According to DFT (r2SCAN), Ti3NbGa2N2 (P3m1, trigonal) has a Ti 3d orbital occupancy per atom of 2.7, a barycentre of the filled part of the Ti 3d band referenced to the Fermi energy of -2.73 eV, a Nb 4d orbital occupancy per atom of 3.9, a barycentre of the filled part of the Nb 4d band referenced to the Fermi energy of -3.22 eV, a Ga 4s orbital occupancy per atom of 1.2 and a barycentre of the filled part of the Ga 4s band referenced to the Fermi energy of -6.50 eV.